Zr2Pd7 in #12, with the lattice vectors of Zr2Ni7 | PBEsol | computed band gap 0.00 eV
tausonite (strontium titanium trioxide), -2.4% (111) biaxial strain | evGW@r²SCAN | computed lowest direct band-gap energy E_dir 4.519 eV [experimental value: unstrained SrTiO3 (cubic perovskite, Pm-3m): smallest direct gap = 3.75 eV]